Computed values

| crystal | space group | functional | volume [Å³/atom] |
|---|---|---|---|
| CaIrN | P42/mmc, #131 | r²SCAN | 17 |
| Rb2KPbCl6 | P21/c, #14 | r2SCAN+rVV10 | 32 |
| Y2Cu16Zn | R3m | r²SCAN | 14 |
| PbMgIn2I6 | R3 | r2SCAN+rVV10 | 41 |
| Ba2ScPd3Sb4 | P-4m2 | r2SCAN+rVV10 | 25 |
| Ru2HfGa | Fm-3m, #225 | r²SCAN | 15 |
| Tl2Ca4O6(CO3) | Imm2, #44 | r²SCAN | 13 |
| Ba2MnPoO6 | Fm-3m, #225 | r2SCAN+U | 14 |
| K3GdCl6 | R-3, #148 | r2SCAN+rVV10 | 32 |
| Rb8SnO6 | P63cm, #185 | r2SCAN+rVV10 | 24 |
| Nb3Mn8Zn | Cm | r²SCAN | 14 |
| Ti6Sn2S | P-62m | r²SCAN | 17 |
| LiRh4In3 | I4/mmm, #139 | r²SCAN | 16 |
| MgPd12Al3 | P4/mmm, #123 | r²SCAN | 15 |
| Hf3Rh4Cu | Pmmm | r²SCAN | 16 |
| NiCu4Zn5 | P4/mmm, #123 | r²SCAN | 12 |